| formula | case | theory | remark | result |
|---|---|---|---|---|
| silanol-terminated SiO2 (α-cristobalite, (101) face) with 4.9 single ≡Si–OH sites per nm² | C atom (in C8H17CoN2; bonded to 3 H and C; C-C 1.50 Å) of the adsorbed product of the step O-H* + Co(iPr-amd)2 → O-Co(iPr-amd)* + HiPr-amd (iPr-amd = N,N'-diisopropylacetamidinato), at a coverage of 0.61/nm² | r²SCAN ΔSCF on r²SCAN+rVV10 geometries | not checked against measurements; the product may have lower forms | EB(C 1s) − EB(C 1s of C bonded to 4 H in gas-phase CH4) 0.08 eV; initial-state contribution to the C 1s core-level shift relative to C bonded to 4 H in gas-phase CH4 1.49 eV; screening contribution to the C 1s binding energy shift with respect to C bound to 4 H atoms in gaseous CH4 -1.41 eV |
| Ru(0001), with a full layer of H in fcc hollows | C atom (bonded to 2 H, O and C; one of 3 alike) of intact adsorbed (3-aminopropyl)triethoxysilane, coverage 0.63 per nm² | r²SCAN+rVV10 | at best metastable, as a reacted form is lower | interatomic distance between bonded C and H atoms 1.09 Å; interatomic distance between bonded C and O atoms 1.44 Å; carbon–carbon bond length 1.51 Å; height above the topmost non-hydrogen atom of the adsorbate-free surface 4.0 Å |